With r²SCAN, we obtain for Sr2OTe (P4/nmm) a unit cell dimension a of 4.783 Å, a unit cell dimension c of 9.528 Å, a density of 4.858 g/cc and an average nearest-neighbor distance of 2.656 Å. With GGA-PBEsol, we obtain for Ti3CuAl2 (P2/m) a ρ(300 K) of 32.7 μΩ-cm. With r²SCAN, we obtain for Ti2N2O (Cmc21) an average high-frequency dielectric constant of 5.517 and a n_avg (long-wavelength limit, mean over directions) of 2.349. With LDA, we obtain for B2AsN (P-4m2) (at 4 GPa) a frequency of the lowest Γ-point optical mode (negative values denote imaginary frequencies) of 310.5 1/cm.